{"compound": "NiBiO4", "space_group": "I41md", "system": "(110) surface, 4.7 Å thin film", "method": "DFT-r2SCAN", "magnetic moment [Bohr magnetons per atom]": 0.2}
{"compound": "Ni6Co4CuAl", "space_group": "Imm2", "method": "DFT-r2SCAN", "magnetic moment [Bohr magnetons per atom]": 0.9}
{"compound": "AgFeO2 (silver ferrite)", "space_group": "C2/c", "system": "(001) surface, 5.0 Å thin film", "method": "DFT-r2SCAN", "magnetic moment [Bohr magnetons per atom]": 0.8}
{"compound": "La2RuAlO6", "space_group": "R-3", "system": "(11-20) surface, 11.1 Å thin film", "method": "r²SCAN+D3(BJ)-ATM", "magnetic moment [Bohr magnetons per atom]": 0.1}